First-principles data

WMoSe4 [Pmma, orthorhombic] was studied in optB88-vdW, where its harmonic average of the effective mass of holes over crystal directions equals 0.967 mₑ.
Within GGA-PBEsol, Ba2HF3 [R3m] (remark: doubtful) is found to have a harmonic average of the effective mass of holes over crystal directions of 5.227 mₑ.
MgZnSe2 [R3m] was studied in GGA-PBE, where its harmonic average of the effective mass of holes over crystal directions equals 0.323 mₑ.
Within LDA, ZrTiP2Cl2 [Pm, monoclinic] (remark: doubtful) is found to have a harmonic average of the effective mass of holes over crystal directions of 1.242 mₑ.
InGaSe2 [R3m] was studied in r²SCAN+rVV10, where its harmonic average of the effective mass of holes over crystal directions equals 0.195 mₑ.
GeSn4SiN8 [Pm] was studied in GGA-PBE (remark: doubtful), where its harmonic average of the effective mass of holes over crystal directions equals 7.767 mₑ.
Li2TaNbO6 [I4mm] was studied in r²SCAN (remark: doubtful), where its harmonic average of the effective mass of holes over crystal directions equals 1.622 mₑ.
A two-dimensional structure of ZrMo2O8 [P-3m1, trigonal] (2 layers thick) was studied in LDA, where its harmonic average of the effective mass of holes over crystal directions equals 4.765 mₑ.
In3Al2P3As2 [R3m, rhombohedral] was studied in GGA-PBE, where its harmonic average of the effective mass of holes over crystal directions equals 0.153 mₑ.
Within GGA-PBE, Al2GaTe2S2 [Pm, monoclinic] (remark: doubtful) is found to have a harmonic average of the effective mass of holes over crystal directions of 0.475 mₑ.
Cs2InAlBr4Cl2 [I4/mmm] was studied in GGA-PBEsol (remark: doubtful), where its harmonic average of the effective mass of holes over crystal directions equals 0.693 mₑ.
Within PBE+D3, K2Pb2Si2O7 [P-3, trigonal] (remark: doubtful) is found to have a harmonic average of the effective mass of holes over crystal directions of 1.879 mₑ.
Na8Se3S [Pm-3m, cubic] was studied in WC, where its harmonic average of the effective mass of holes over crystal directions equals 0.782 mₑ.
Li2Ga2SO3 [Pc] was studied in WC (remark: doubtful), where its harmonic average of the effective mass of holes over crystal directions equals 3.243 mₑ.
Within mBJ, Al12P9SbAs2 [Cm] is found to have a harmonic average of the effective mass of holes over crystal directions of 0.388 mₑ.
Within rev-vdW-DF2, W2SSe2Te [Cm, monoclinic] is found to have a harmonic average of the effective mass of holes over crystal directions of 0.995 mₑ.
Within GGA-PBE, ScInN2 [C2, monoclinic] (remark: doubtful) is found to have a harmonic average of the effective mass of holes over crystal directions of 1.518 mₑ.
Sn2S3Se [Cm] was studied in LDA (remark: doubtful), where its harmonic average of the effective mass of holes over crystal directions equals 0.897 mₑ.
Within r²SCAN, Al3GaSb2As2 [Cmm2, orthorhombic] is found to have a harmonic average of the effective mass of holes over crystal directions of 0.200 mₑ and an energy of mixing ΔE_mix (reference states: Al3GaSb4 and Al3GaAs4, both in space group P-43m) of 36.30 meV atom⁻¹.
A two-dimensional structure of WSSe [P-3m1, trigonal] (1L) was studied in PBE+D3(BJ), where its harmonic average of the effective mass of holes over crystal directions equals 0.470 mₑ.
A two-dimensional structure of SnO [Pmn2_1, orthorhombic] (2 layers thick) was studied in PBE+D3(BJ) (remark: doubtful), where its harmonic average of the effective mass of holes over crystal directions equals 3.073 mₑ.
Mg4SnSiO8 [F-43m, cubic] was studied in r²SCAN (remark: doubtful: two programs disagree under PBEsol), where its harmonic average of the effective mass of holes over crystal directions equals 3.503 mₑ.
Na7LiO4 [P-43m, cubic] was studied in GGA-PBE (remark: doubtful), where its harmonic average of the effective mass of holes over crystal directions equals 1.402 mₑ.
Rb2Pb2Cl3IBr2 [Pmm2, orthorhombic] was studied in GGA-PBEsol, where its harmonic average of the effective mass of holes over crystal directions equals 0.208 mₑ and its frequency of the highest optical mode at Γ in the computed cell equals 207.0 cm-1.